Computed values

Task: estimate the r2SCAN result for a Zn atom (bonded to 4 O; 2.97 Å from the defect) at interstitial H (charge -1; as a hydroxyl; nearest metals Zn at 2.5 Å, Ga at 2.5 Å, In at 2.6 Å, In at 2.7 Å and Zn at 3.0 Å) in amorphous InGaZnO4 of low density (5.24 g/cm³) (remark: such values missed their lab check; a learned potential made the glass; metals trap two of the electrons, and in HSE06 such forms are almost never as stable as charge +1; includes a lasting rearrangement of the glass).
Answer: C_Q (e²qQ/h) of ⁶⁷Zn 30.1 MHz and EFG asymmetry parameter η 0.44